Calculated properties

| Crystal | Symmetry | Theory | Remark | Formation energy referenced to the R-3m phases of SrAl and SrIn [meV/atom] |
|---|---|---|---|---|
| Sr4Al3In | Pm | WC | doubtful: the cell and its end members may not have kept one structure | 21.82 |